{"compound": "tetragonal Mg2Ir5CuB2", "space_group": "P4/mbm, #127", "system": "iridium-site platinum (4-fold site), 1-in-20 replacement", "method": "r2SCAN+SOC", "remark": "doubtful", "density of states within about 0.4 eV of the Fermi level [states/eV per atom]": 0.445}
{"compound": "orthorhombic Mo3Pd13", "space_group": "Amm2, #38", "system": "palladium-site platinum (site 1 of 7), 1-in-26 replacement", "method": "r2SCAN+rVV10", "density of states within about 0.4 eV of the Fermi level [states/eV per atom]": 0.839}
{"compound": "tetragonal Ca2CuN2", "space_group": "I4/mmm, #139", "method": "PBEsol", "density of states within about 0.4 eV of the Fermi level [states/eV per atom]": 0.591}
{"compound": "tetragonal LaVNiP2", "space_group": "I-4m2, #119", "method": "r2SCAN", "density of states within about 0.4 eV of the Fermi level [states/eV per atom]": 0.427, "spin polarisation near the Fermi level [%]": 36.54, "largest spin moment on one atom [μB]": 1.518}
{"compound": "tetragonal TiV2Ir", "space_group": "P42/mmc, #131", "system": "neutral vacant titanium site, 32 atoms/cell", "method": "PBEsol", "density of states within about 0.4 eV of the Fermi level [states/eV per atom]": 0.879}
{"compound": "Sr2CaZn9", "space_group": "C2/m", "method": "r2SCAN+SOC", "density of states within about 0.4 eV of the Fermi level [states/eV per atom]": 0.437}
{"compound": "hexagonal Rh6B2Sn3Bi2", "space_group": "P-62m, #189", "system": "neutral vacant bismuth site, 26 atoms/cell", "method": "HSE06", "density of states within about 0.4 eV of the Fermi level [states/eV per atom]": 0.296}
{"compound": "Sb8Te3", "space_group": "C2/m", "system": "I substituting for Te (6-fold site), 1 in 9", "method": "HSE06+D3(BJ)", "density of states within about 0.4 eV of the Fermi level [states/eV per atom]": 0.287}